ordered Sr$_{0.25}$Ca$_{0.75}$S [#123] was studied in r2SCAN meta-GGA, where its K/μ equals 1.45, its compressional wave velocity equals 6.26 km s⁻¹, its S-wave velocity V$_S$ equals 3.75 km s⁻¹, its average speed of sound equals 4.15 km s⁻¹, its characteristic Debye temperature Θ equals 427 K and its minimum lattice thermal conductivity κ$_{min}$ equals 0.91 W m-1 K-1.